First-principles data

| Compound | Symmetry | System | Method | Result |
|---|---|---|---|---|
| RbCdIrBr4Cl2 | C2 | - | r2SCAN | theoretical smallest direct gap 2.316 eV |
| AlGa6AsSb6 | Imm2 | +1% strain applied along the [100] axis | SG4 | energy relative to the unstrained cell 0.654 meV/atom; uniaxial stress, positive in tension 0.815 GPa |